a-InGaZnO (In:Ga:Zn = 3:1:2), O atom (bonded to 1 In, 1 Ga and 1 Zn; 3.14 Å from the defect) at interstitial H (charge -1; as H on metal; nearest metals Zn at 1.6 Å, Zn at 1.8 Å, Zn at 3.0 Å, Zn at 3.6 Å and Ga at 3.7 Å) / HSE06 on r2SCAN geometries (remark: such values missed their lab check; a learned potential made the glass; usually not the lowest form at this charge; includes a lasting rearrangement of the glass) / ¹⁷O quadrupole coupling C_Q (eQV_zz/h) 5.51 MHz
clean rutile GeO2(110), ordered monolayer of the phosphonic acid C8H19O3P (R-PO(OH)2 → RPO3H* + H*, R = octyl, H* on a surface anion), packing density 2.8 molecules/nm², 1 per supercell / r2SCAN+rVV10 on rev-vdW-DF2 geometries (remark: not checked against measurements; sensitive to the slab's thickness) / SAM formation energy per molecule vs the unfunctionalized surface and gas-phase precursor (negative if exothermic) -4.01 eV
gas-phase dissociative ionization e⁻ + Sc(NH2)(OiPr)2 → Sc(OiPr)2 + NH2⁺ + 2 e⁻ / PBE0-D3(BJ)//ωB97X-D3(BJ) (remark: not checked against measurements) / thermochemical threshold at 0 K 15.18 eV
Ge(111), with one H on each top Ge atom, ordered monolayer of the alkene C8H8 (Ge-H* + R-CH=CH2 → Ge-CH2CH2R*, R = phenyl), 4.81 molecules per nm², 2 per cell / BEEF-vdW on rev-vdW-DF2 geometries (remark: not checked against measurements) / SAM formation energy per molecule vs the unfunctionalized surface and gas-phase precursor (negative if exothermic) -1.00 eV
HfO4Zr [Pc, #7], C dopant on an O site, O site, 2 Hf + 2 Zr neighbours at a mean 2.19 Å, net moment 0 μB at charge +2 and 1 μB at charge +1, metastable form at charge +2 / DD-r2SCAN (remark: one charge is never the lowest (negative U); such values missed their lab check) / emission FWHM at 0 K for electron capture in charge state +2 0.56 eV
wurtzite-type ZnS with magnesium substituted on 33.3% of the cation sites, stress-free, one Zn32Mg16S48 SQS, most favourable unconstrained ferroelectric reversal path identified in a cell of 48 f.u. / r2SCAN+rVV10 (remark: not checked against measurements) / switching barrier Eb 73.8 meV per formula unit
a-SiO2 carrying 1.4 free OH nm⁻², ligand transfer O* + SOBr2 → O-SOBr* + Br*, which hands Br to a top Si atom (originally bonded to 4 O), simulation cell with a 1.45 nm² cross-section parallel to the surface / RPBE//r2SCAN+rVV10 (remark: not checked against measurements; one patch of a glass that a learned potential made; the site is in a strained three-membered ring; the surface is metastable, as it has a lower form) / pre-reaction adsorption energy, negative for a bound state 0.26 eV / ΔE_rxn (separated reactants → product) 0.28 eV
zinc-blende GaAs [F-43m], interstitial Cl, charge +1, no free-carrier scattering, 1e20 defects/cm³ / r2SCAN + T-matrix and Boltzmann transport (remark: this method missed its lab check on dopants that give free carriers; the defect's scattering is probably a little low; rough, as an atom is too loosely held to be harmonic) / κ_lat at 300 K with defect-induced IFC changes alone (defect mass set to zero) 24.8 W m⁻¹ K⁻¹